Computed values

Calculations on an O atom (neighbours Zn at 1.94 Å (which has 4 O), Zn at 1.95 Å (4 O), In at 2.11 Å (5 O), Zn at 2.33 Å (5 O)) in amorphous InGaZnO4 (defect-free, quenched sample 1) with r2SCAN ΔSCF (remark: not checked against measurements; a learned potential made the glass) yield an O 1s chemical shift in binding energy, referenced to the average of all O sites in the defect-free film of 0.09 eV.
Calculations on an O atom (bonded to C and Hf; accepting an H bond from N; one of 4 alike) of intact adsorbed Hf(OMe)4 on (0001) surface of β-Si$_3$N$_4$ with NH$_2$ and NH coverages of 6.0 and 6.0 nm⁻² (adsorbate coverage of 0.67 per nm²) with HSE06 ΔSCF on r2SCAN+rVV10 geometries (remark: not checked against measurements) yield an O 1s core-level shift (CLS) from the O with bonded neighbors C and Hf in an isolated Hf(OMe)4 molecule of -1.67 eV.
Calculations on an O atom (neighbours Ga at 1.85 Å (which has 4 O), Zn at 1.95 Å (4 O), In at 2.09 Å (4 O); 3.35 Å from the defect) at an O vacancy (charge 0; the missing O was bonded to 1 In, 2 Ga and 1 Zn; nearest metals Ga at 1.6 Å, In at 1.6 Å, Zn at 1.9 Å, Ga at 3.2 Å and Ga at 3.2 Å) in amorphous multicomponent oxide with In, Ga and Zn cations in a mole ratio of 1:2:1 with r2SCAN ΔSCF (remark: not checked against measurements; a learned potential made the glass; includes a lasting rearrangement of the glass) yield an O 1s chemical shift in binding energy, referenced to the average of all O sites in the defect-free film of -0.58 eV.
With r2SCAN ΔSCF on r2SCAN+rVV10 geometries, we obtain for an O atom (bonded to H and C, and to Zr of the surface; donating an H bond to O) of intact adsorbed EtOH on bare monoclinic-phase ZrO$_2$ ($\bar{1}$11) substrate (adsorbate coverage of 0.75 per nm²) (remark: not checked against measurements) a core-level O 1s binding-energy shift (relative to O bonded to H and C in gaseous EtOH) of -1.07 eV, an initial-state part of the O 1s shift (relative to O bonded to H and C in gaseous EtOH) of 1.19 eV and a final-state (screening) part of the O 1s shift (relative to O bonded to H and C in gaseous EtOH) of -2.26 eV.
Calculations on an O atom (bonded to 1 Si at 1.63 Å and 2 Al at 1.87 to 1.88 Å; 2.5 Å from the defect's centre; 1.1 Å into the amorphous Al2O3 from the interface) at an O vacancy with added F (charge +1; 0.3 Å into the amorphous Al2O3 from the interface) in a stack of a-Al$_2$O$_3$-coated a-SiO$_2$ with r2SCAN ΔSCF on HSE06 geometries (remark: atoms' shifts narrowly missed their lab check; one small model of the interface; includes a wider rearrangement of the stack) yield an oxygen 1s binding energy minus its average over the interior of the amorphous Al$_2$O$_3$ lacking the defect of 1.94 eV.
With r2SCAN ΔSCF on HSE06 geometries, we obtain for an O atom (bonded to 2 Si at 1.61 Å with an angle of 127°; 6.2 Å into the amorphous SiO2 from the interface) in a stack of amorphous SiO2 on β-Ga2O3(010) (remark: atoms' shifts narrowly missed their lab check; one small model of the interface; includes this model's interface dipole) an E$_B$(O 1s) − mean E$_B$(O 1s, β-Ga$_2$O$_3$ interior) of 0.81 eV.
Calculations on an O atom (bonded to 1 Si at 1.62 Å and 2 Hf at 2.20 to 2.22 Å; 2.5 Å from the defect's centre; 0.2 Å into the amorphous HfO2 from the interface) at an O vacancy with added F (charge -1; 1.6 Å into the amorphous HfO2 from the interface) in a stack of a-HfO$_2$-coated a-SiO$_2$ with HSE06 ΔSCF (remark: atoms' shifts narrowly missed their lab check; one small model of the interface; includes a wider rearrangement of the stack; atoms move off their sites) yield an oxygen 1s binding energy minus its average over the interior of the amorphous HfO$_2$ lacking the defect of 0.29 eV.
Calculations on a complex of a vacancy on the Ge sublattice and an As substitutional on Ge in tetragonal GeO$_2$ (charge -3, atom: O with 2 Ge at 1.75 to 1.76 Å, 2.0 Å from the defect) with r2SCAN ΔSCF (remark: such values missed their lab check) yield an O 1s BE shift vs. pristine crystal of -2.64 eV, an initial-state O 1s binding-energy shift with respect to the pristine crystal of -2.84 eV and a final-state relaxation contribution to the O 1s BE shift from the perfect-lattice value of 0.20 eV.
Calculations on an O atom (neighbours Ga at 1.81 Å (which has 4 O), Ga at 1.92 Å (5 O), In at 2.18 Å (6 O)) in amorphous In-Ga-Zn oxide (In:Ga:Zn = 2:2:1) (defect-free, quenched sample 1) with HSE06 ΔSCF on r2SCAN geometries (remark: not checked against measurements; a learned potential made the glass) yield an O 1s chemical shift in binding energy, referenced to the average of all O sites in the defect-free film of 0.22 eV.
Calculations on an O atom (bonded to 3 Al at 1.74 to 1.88 Å; 2.7 Å from the defect's centre; 2.9 Å into the amorphous Al2O3 from the interface at the Ga face (0001) of GaN) at an O vacancy (charge 0; 4.8 Å into the amorphous Al2O3 from the interface at the Ga face (0001) of GaN) in a stack of Al$_2$O$_3$-on-GaN heterostructure with (0001) substrate orientation with HSE06 ΔSCF (remark: atoms' shifts narrowly missed their lab check; one small model of the interface; the glass has partly ordered) yield an O 1s binding energy shift with respect to the same atom without the defect of -0.28 eV.
Calculations on a complex of the O self-interstitial and a Si substitutional on Hf in monoclinic HfO$_2$ (charge 0, on the O site with 4 Hf at 2.14 to 2.25 Å, atom: O with 1 O at 1.44 Å, 1 Si at 1.83 Å and 2 Hf at 2.30 to 2.74 Å, part of the defect) with r2SCAN ΔSCF (remark: such values missed their lab check) yield an O 1s core-level binding energy shift relative to the average over O sites in the perfect crystal of 2.65 eV, an O 1s initial-state CLS vs. site-averaged O in the defect-free host of 2.55 eV and a ΔE$_B$(O 1s) due to final-state effects (vs. site-averaged O in the pristine host) of 0.10 eV.
With r2SCAN ΔSCF on r2SCAN+rVV10 geometries, we obtain for an O atom (bonded to H and C, and to Ti of the surface; donating an H bond to N) of intact adsorbed iPrOH on bare TiN(100) (coverage 0.86 per nm²) (remark: not checked against measurements; the hole is probably overscreened in this small cell) a core-level O 1s binding-energy shift (relative to O bonded to H and C in gaseous iPrOH, after adding the adsorbate-free surface's work function) of -1.57 eV and a final-state (screening) part of the O 1s shift (relative to O bonded to H and C in gaseous iPrOH, after adding the adsorbate-free surface's work function) of -2.70 eV.
Calculations on an O atom (bonded to 3 Hf at 2.00 to 2.21 Å; 0.3 Å from the defect's centre; 4.3 Å into the amorphous HfO2 from the interface) at an O vacancy (charge +2; 4.4 Å into the amorphous HfO2 from the interface) in a stack of amorphous HfO2 on amorphous In3GaZn2O8 with HSE06 ΔSCF (remark: atoms' shifts narrowly missed their lab check; one small model of the interface; includes a wider rearrangement of the stack; atoms move off their sites; the defect has rebonded away from its first site) yield an O 1s binding energy shift with respect to the same atom without the defect of 0.53 eV.
Calculations on an O atom (in C9H21HfO3; bonded to C and Hf; accepting an H bond from O; one of 3 alike) of the adsorbed product of the step O-H* + Hf(OiPr)4 → O-Hf(OiPr)3* + iPrOH on α-cristobalite SiO$_2$(101) slab with single (Q3) silanols at a coverage of 4.9 nm⁻² (adsorbate coverage of 0.61 per nm²) with HSE06 ΔSCF on r2SCAN+rVV10 geometries (remark: not checked against measurements; the product may have lower forms) yield a core-level O 1s binding-energy shift (relative to O bonded to C and Hf in gaseous Hf(OiPr)4) of 0.27 eV.
With HSE06 ΔSCF on r2SCAN geometries, we obtain for an O atom (neighbours Zn at 1.91 Å (which has 4 O), Zn at 1.98 Å (4 O), In at 2.10 Å (4 O); 1.74 Å from the defect) at an O vacancy (charge +2; the missing O was bonded to 2 In and 2 Zn; nearest metals In at 2.2 Å, Zn at 2.2 Å, Zn at 2.2 Å, In at 2.3 Å and Zn at 3.6 Å) in amorphous multicomponent oxide with In, Ga and Zn cations in a mole ratio of 5:1:6 (remark: not checked against measurements; a learned potential made the glass; includes a lasting rearrangement of the glass; without the cell's charged background, about 0.2 eV higher per unit of positive charge) an O 1s chemical shift in binding energy, referenced to the average of all O sites in the defect-free film of 0.10 eV.
With HSE06 ΔSCF on r2SCAN geometries, we obtain for an O atom (neighbours Ga at 1.83 Å (which has 5 O), Ga at 1.86 Å (4 O), Zn at 2.06 Å (5 O)) in amorphous In-Ga-Zn oxide (In:Ga:Zn = 1:4:1) (defect-free, quenched sample 1) (remark: not checked against measurements; a learned potential made the glass) an O 1s chemical shift in binding energy, referenced to the average of all O sites in the defect-free film of -0.28 eV.